Calculated properties

SnBa3N (No. 194) | r2SCAN+rVV10, from the Fermi surface | average plasma frequency ω_p: 2.17 eV
tetragonal WSi2 (I4/mmm) | DFT (PBEsol) | electrical resistivity at 300 K: 11 uOhm cm; vs experiment: resistivity = 12 μΩ cm (silicide on bulk Si)
AgLi4H3 (No. 156) | vdW-DF3-opt2 | E_f: -0.4 eV atom⁻¹
AuCuMn3 (No. 107) | r2SCAN meta-GGA | site magnetic moment (max.): 3.97 μB | magnetisation μ_0M: 0.00 T | abs((N_↑ − N_↓)/(N_↑ + N_↓)) at E_F: 0.0 % | energy gain of the FM state over the most stable alternative spin configuration: -253 meV per magnetic atom